formula  symmetry  system  method  remark  result
Sc4S3  Cmmm  ε_biax = -4.5% in the (001) plane, all other strains zero  DFT-PBEsol  -  mean density of states in a window of roughly ±0.2 eV centred on EF 0.412 states/eV per atom; strain energy per atom 60.95 meV per atom; mean in-plane stress (negative in compression) -12.73 GPa
La4Al2O  I4/mmm  -  DFT-HSE06  -  mean density of states in a window of roughly ±0.2 eV centred on EF 0.512 states/eV per atom
MgTi4N5  Immm  -  DFT-HSE06  -  mean density of states in a window of roughly ±0.2 eV centred on EF 0.239 states/eV per atom
Rh3Co4Pt  Pmm2  -  DFT-PBEsol  -  mean density of states in a window of roughly ±0.2 eV centred on EF 1.192 states/eV per atom; spin polarization near the Fermi level -11.57 %; maximum site-projected spin moment 1.798 μ_B
Sr2CuO3  Immm  ε_biax = +3% in the (100) plane, all other strains zero  DFT-r2SCAN  -  mean density of states in a window of roughly ±0.2 eV centred on EF 0.122 states/eV per atom; strain energy per atom 21.76 meV per atom; mean in-plane stress (negative in compression) 7.663 GPa
MgPt6Ga  P4/mmm  -  DFT-HSE06  -  mean density of states in a window of roughly ±0.2 eV centred on EF 0.535 states/eV per atom; polycrystalline shear modulus in the Voigt-Reuss-Hill approximation 85.96 GPa; Young's modulus (Voigt–Reuss–Hill average) 228.8 GPa; C11 299.6 GPa; C12 189.5 GPa; C13 185.0 GPa
In4MnPd5  P4/mmm  -  DFT-PBEsol  not the ground state  mean density of states in a window of roughly ±0.2 eV centred on EF 0.395 states/eV per atom; spin polarization near the Fermi level -7.22 %; polycrystalline shear modulus in the Voigt-Reuss-Hill approximation 35.38 GPa; Young's modulus (Voigt–Reuss–Hill average) 97.97 GPa; C11 159.4 GPa; C12 133.5 GPa
Pt2PdCo3  P3m1  -  r2SCAN+rVV10  -  mean density of states in a window of roughly ±0.2 eV centred on EF 0.854 states/eV per atom; spin polarization near the Fermi level -62.42 %; maximum site-projected spin moment 2.167 μ_B